Simulation summary

## interstitial Sr in organosilicate glass (SiCOH) with a CH3/Si ratio of 2/3, charge +2, Fermi level at mid-gap, mean over cells' lowest sites
PBEsol on r2SCAN geometries results
remark: not checked against measurements; the glass is a bond-switching model
solution energy (against bulk Sr): -1.21 eV
solution energy (against a free Sr atom): -3.02 eV

## Ti2N (P42/mnm), Ni on N's site, rich limits set by the pure elements or spontaneous vacancies, ignoring other compounds
r2SCAN results
remark: not checked against measurements
solution energy (Ti-rich, Ni from bulk Ni): 1.86 eV
solution energy (N-rich, Ni from bulk Ni): 6.26 eV

## Al_i in amorphous Ni₅₅W₄₅, relaxed from the largest voids, mean over sites
PBEsol on r2SCAN geometries results
remark: not checked against measurements; a learned potential made the glass
solution energy (against bulk Al): -0.49 eV

## In_i in amorphous Ta₂O₅, charge +1, Fermi level at mid-gap, mean over cells' lowest sites
HSE06 on r2SCAN geometries results
remark: not checked against measurements; a learned potential made the glass
solution energy (against a free In atom): -2.72 eV

## In_i in amorphous SiO₂, charge +2, Fermi level at mid-gap, mean over cells' lowest sites
DD-PBE0 on r2SCAN geometries results
remark: not checked against measurements; a learned potential made the glass
solution energy (against a free In atom): 0.32 eV

## amorphous SiO₂ (low density), one Cl2 molecule, at one cell's lowest site, centred 3.26 Å from the nearest atom of the undisturbed glass, closest contact Cl to O 2.95 Å
rev-vdW-DF2 on r2SCAN+rVV10 geometries results
remark: not checked against measurements; the glass is a bond-switching model
solution energy (from the free gas, negative if bound): -0.46 eV

## an extra Cu atom in amorphous Si4O5N2, charge +1, Fermi level at mid-gap, mean over cells' lowest sites
r2SCAN results
remark: not checked against measurements; a learned potential made the glass
solution energy (against bulk Cu): 1.42 eV
solution energy (against a free Cu atom): -2.48 eV

## AlNi₃ (Pm-3m), interstitial C atom (Cᵢ), most stable site, C next to 6 Ni, C taken from diamond
RPBE on rescaled r2SCAN geometries results
remark: not checked against measurements; run without spin, though r2SCAN would give the crystal moments
solution energy (without zero-point energy): -0.39 eV

## Ru_i in amorphous In₂O₃, charge +4, Fermi level at mid-gap, mean over cells' lowest sites
r2SCAN results
remark: not checked against measurements; a learned potential made the glass; charge or spin leaves the guest in some cells; an electronic state is unsure
solution energy (against bulk Ru): -2.02 eV
solution energy (against a free Ru atom): -8.30 eV

## AlRh (Pm-3m), one N atom captured by the Al monovacancy, N next to 4 Al and 1 Rh, one Rh atom moved from its own site to a site of Al, including the vacancy's formation, N taken from NH3 with release of H2, removed Al referred to the pure element
PBEsol on rescaled r2SCAN geometries results
remark: not checked against measurements
solution energy (without zero-point energy): 5.75 eV
solution energy (with zero-point energy from r2SCAN): 5.34 eV

## Cu (Fm-3m), Li on Cu's site
r2SCAN results
remark: not checked against measurements
solution energy (against bulk Li): -0.05 eV

## TiAlN2 (I41/amd), O trapped at a vacancy of Al, O next to 2 Al and 3 Ti and 1 N, host N displaced off the lattice sites, including the vacancy's formation, O taken from H2O with release of H2, removed Al referred to the pure element
r2SCAN results
remark: not checked against measurements; a site further from the vacancy may bind it more
solution energy (without zero-point energy): 4.13 eV
solution energy (with zero-point energy): 3.92 eV

## Ti (P6₃/mmc), F bound to a monovacancy, F next to 5 Ti, including the vacancy's formation, F taken from F2 gas
r2SCAN+rVV10 on rescaled r2SCAN geometries results
remark: not checked against measurements
solution energy (without zero-point energy): -2.29 eV
solution energy (with zero-point energy from r2SCAN): -2.26 eV

## phosphosilicate glass with one P to eight Si (modelled as Si32P4O74), one CO molecule, at one cell's lowest site, centred 3.05 Å from the nearest atom of the undisturbed glass, closest contact O to O 3.08 Å
r2SCAN on r2SCAN+rVV10 geometries results
remark: not checked against measurements; the glass is a bond-switching model
solution energy (from the free gas, negative if bound): -0.06 eV

## amorphous phase of HfSiO₄, one triplet O2 molecule, at one cell's lowest site, centred 2.92 Å from the nearest atom of the undisturbed glass, closest contact O to O 2.89 Å
r2SCAN+rVV10 results
remark: not checked against measurements; a learned potential made the glass; the search can miss sites where the gas takes an electron or reacts
solution energy (from the free gas, negative if bound): -0.36 eV
zero-point correction to the solution energy: 0.03 eV

## interstitial Mo in H-free amorphous SiOC at 9% C, charge +1, Fermi level at mid-gap, mean over cells' lowest sites
PBEsol on r2SCAN geometries results
remark: not checked against measurements; the glass is a bond-switching model
solution energy (against bulk Mo): 4.64 eV
solution energy (against a free Mo atom): -2.48 eV

## Al₂Au (Fm-3m), one H atom captured by the Al monovacancy, H next to 1 Au and 1 Al, including the vacancy's formation, H taken from H2 gas, removed Al referred to the pure element
PBEsol on rescaled r2SCAN geometries results
remark: not checked against measurements
solution energy (without zero-point energy): 2.11 eV
solution energy (with zero-point energy from r2SCAN): 2.14 eV

## Ti_i in amorphous Ta₄N, relaxed from the largest voids, mean over sites
PBEsol on r2SCAN geometries results
remark: not checked against measurements; a learned potential made the glass
solution energy (against bulk Ti): -0.36 eV

## TiSi₂ (Fddd), one B atom captured by the Si monovacancy, B next to 3 Si and 3 Ti, including the vacancy's formation, B taken from B2H6 with release of H2, removed Si referred to the pure element
RPBE on rescaled r2SCAN geometries results
remark: not checked against measurements
solution energy (without zero-point energy): 1.98 eV
solution energy (with zero-point energy from r2SCAN): 1.64 eV

## extra Zn atom in amorphous SiOₓ with x = 1.75, charge 0, mean over cells' lowest sites
DD-PBE0 on r2SCAN geometries results
remark: not checked against measurements; the glass is a bond-switching model
solution energy (against a free Zn atom): 0.08 eV

## an extra Sb atom in amorphous Al2O3, charge 0, mean over cells' lowest sites
PBEsol on r2SCAN geometries results
remark: not checked against measurements; a learned potential made the glass
solution energy (against bulk Sb): 3.17 eV
solution energy (against a free Sb atom): 0.07 eV

## Mo₂N (I4₁/amd), Al incorporated on the Mo sublattice (AlMo)
r2SCAN results
remark: not checked against measurements; the host's order may not be its lowest; the perfect host can distort, which makes this less sure; may not be converged with the cell's size
solution energy (against bulk Al and bulk Mo): -0.61 eV

## TiAl3 (I4/mmm), Ir on Ti's site
optB86b-vdW on r2SCAN geometries results
remark: not checked against measurements
solution energy (against bulk Ir and bulk Ti): 0.17 eV

## ZrN (Fm-3m), Sn on Zr's site, rich limits set by the pure elements or spontaneous vacancies, ignoring other compounds
optB86b-vdW on r2SCAN geometries results
remark: not checked against measurements
solution energy (Zr-rich, Sn from bulk Sn): 5.89 eV
solution energy (N-rich, Sn from bulk Sn): 3.07 eV

## CoSi₂ (Fm-3m), Al incorporated on the Co sublattice (AlCo), rich limits set by the pure elements or spontaneous vacancies, ignoring other compounds
r2SCAN results
remark: not checked against measurements
solution energy (Co-rich, Al from bulk Al): 2.26 eV
solution energy (Si-rich, Al from bulk Al): 1.03 eV

## interstitial Sb in organosilicate glass (SiCOH) with a CH3/Si ratio of 2/3, charge 0, mean over cells' lowest sites
r2SCAN+rVV10 on r2SCAN geometries results
remark: not checked against measurements; the glass is a bond-switching model
solution energy (against bulk Sb): 2.03 eV
solution energy (against a free Sb atom): -0.76 eV

## MoP (P-6m2), Co incorporated on the Mo sublattice (CoMo)
r2SCAN results
remark: not checked against measurements
solution energy (against bulk Co and bulk Mo): 1.65 eV

## Al_i in amorphous TeO₂, charge +3, Fermi level at mid-gap, mean over cells' lowest sites
r2SCAN results
remark: not checked against measurements; a learned potential made the glass
solution energy (against bulk Al): -5.31 eV
solution energy (against a free Al atom): -8.89 eV

## Al₂Cu (I4/mcm), Pt incorporated on the Al sublattice (PtAl), rich limits set by the pure elements or spontaneous vacancies, ignoring other compounds
optB86b-vdW on r2SCAN geometries results
remark: not checked against measurements
solution energy (Cu-rich, Pt from bulk Pt): -0.94 eV
solution energy (Al-rich, Pt from bulk Pt): -0.71 eV

## TaSi₂ (P6₂22), Li incorporated on the Si sublattice (LiSi)
PBEsol on r2SCAN geometries results
remark: not checked against measurements
solution energy (against bulk Li and bulk Si): 1.06 eV

## an extra Mo atom in hydrogenated amorphous silicon, with 10% H, charge +2, Fermi level at mid-gap, mean over cells' lowest sites
r2SCAN results
remark: not checked against measurements; a learned potential made the glass; charge or spin leaves the guest in some cells; the glass settled further in some cells
solution energy (against bulk Mo): 1.04 eV
solution energy (against a free Mo atom): -4.58 eV

## Ti2CN (I41/amd), interstitial Ru, an ordered alloy
PBEsol on r2SCAN geometries results
remark: not checked against measurements
solution energy (against bulk Ru): 8.90 eV